Calculated properties

* HfZrO4 (P-1, no. 2), Pd at the Zr position, atomically ordered alloy: DD-RSH-CAM (remark: less sure for a partly filled d or f shell) (4-/3-) transition level above the valence band 6.08 eV, (4-/3-) transition level below the conduction band 0.45 eV
* monoclinic HfO2, complex formed by La at the Hf position and a missing O atom, energetically preferred configuration in each charge state: DD-r2SCAN (remark: not checked against measurements) (0/+) donor level above the valence band 4.36 eV, pressure coefficient of the energy separation from the VBM up to the (+1/0) level 4 meV/GPa, d[E_C − ε(+1/0)]/dP 4 meV/GPa
* Mg3CdTe4 (P-43m, no. 215), Ti at the Mg position, atomically ordered alloy: G₀W₀@r2SCAN + r2SCAN+rVV10 relaxation energies (remark: spin-orbit coupling matters here, and is left out; less sure for a partly filled d or f shell; the host's gap may be too narrow; a doubtful quasiparticle; not converged with the cell's size; not checked against measurements) (+/2+) double donor level above the valence band 0.93 eV
* Te on S's site beside a vacancy of S in the same plane in free-standing monolayer 2H-MoS2: dielectric-dependent range-separated hybrid r2SCAN (remark: a charge is only barely stable; such values missed their lab check) (0/+) donor level above the valence band 0.10 eV, (0/+) donor level below the conduction band 2.65 eV, defect level ε(+1/0) with respect to the vacuum level -6.56 eV
* wurtzite GaN, complex formed by Mg at the Ga position and Mg at the Ga position, energetically preferred configuration in each charge state: HSEsol (remark: the pair may not be bound; not checked against measurements) (2-/-) double acceptor level above the valence band 0.87 eV, pressure coefficient of the energy separation from the VBM up to the (-1/-2) level 0 meV/GPa, d[E_C − ε(-1/-2)]/dP 37 meV/GPa
* 4H-SiC, complex formed by Ga at the Si position and a missing Si atom, at two h-type Si lattice sites, spin moment 1 μB in the 0 charge state and 2 μB in the -1 charge state, the -1 state being metastable rather than the lowest-energy form: hybrid DFT (HSE06) (remark: the same atoms are lower as another defect; may be a broken-symmetry spin state; the spin is unsure; the pair isn't bound at some charges) (-/0) acceptor level above the valence band 0.74 eV, (-/0) acceptor level below the conduction band 2.40 eV